Computed values

Within HSEsol, the (11-20) surface of ZnSnAs2 in P3m1 (4.2 Å film) is found to have an electron affinity of 3.9 eV. The (001) surface of BaMoS4 in I41/a (4.1 Å film) was studied in r²SCAN, where its mean distance to the nearest neighbour equals 2.353 Å, its distance between the film's outermost nuclei equals 2.551 Å and its shortest distance between two atoms equals 2.193 Å. The (11-20) surface of La2GaAlO6 in R-3 (8.1 Å film) was studied in PBE+D3(BJ), where its calculated smallest direct gap equals 3.396 eV. The (10-10) surface of MgZnO2 in R-3m (3.5 Å film) was studied in HSE06@PBE, where its ionization energy equals 6.8 eV.